crystal & case & functional & remark & core-level Ir 4f7/2 binding energy (from the Fermi level, calibrated to one measured line) [eV] & core-level Ir 4f7/2 binding-energy shift (relative to the substrate's own line) [eV] \\
\hline
bare Ir(111) & surface Ir atom (bonded to 9 Ir, and to Cl and W of the adsorbate; 0.1 Å above the adsorbate-free surface's top heavy atom; one of 2 alike) beside the adsorbed product of the step WCl4* → WCl3* + Cl* (earlier: WCl5 dissociates at its bond to Cl), coverage 0.98 per nm² & RPBE ΔSCF on r²SCAN+rVV10 geometries & its lab check passed, but had no case like this; the product may have lower forms & 60.52 & -0.29 \\